## Cd₆S₅Se in R3m
GGA-PBEsol results
remark: doubtful
mean electronic relative permittivity: 6.668
mean lattice thermal conductivity at 300 K: 7.303 W/(m K)
lattice thermal conductivity across the c axis at 300 K: 7.647 W/(m K)
lattice thermal conductivity along the c axis at 300 K: 6.616 W/(m K)
mean lattice thermal conductivity at 300 K with a single isotope of each element: 7.546 W/(m K)
long-wavelength refractive index (mean over directions): 2.582

## CoNiTe₂O₂ in P4mm, biaxially strained by +2.4% in the (001) plane, cell otherwise fixed
GGA-PBEsol results
remark: doubtful
energy relative to the unstrained cell: 16.80 meV/atom

## RuRh3Al4 in Pmmm
SevenNet-l3i5 (machine-learned potential) results
formation energy: -1.04 eV per atom

## PbSbTe₃ in P2₁/m
DFT-LDA results
lowest optical phonon at the zone centre (negative if imaginary): 33.10 cm⁻¹

## cadmium sulfide in I4/m
HSE results
calculated smallest direct gap: 2.308 eV
lab value: CdS (wurtzite, P63mc): band gap 2.42 eV (at Γ)

## HgSnSeTe in P3m1
GGA-PBEsol results
calculated band gap: 0.00 eV

## HfCuRhIn in F-43m
HSE results
lowest optical phonon at the zone centre (negative if imaginary): 97.94 cm⁻¹

## CuGeSbTe in R3m
GGA-PBEsol results
formation energy: 0.01 eV per atom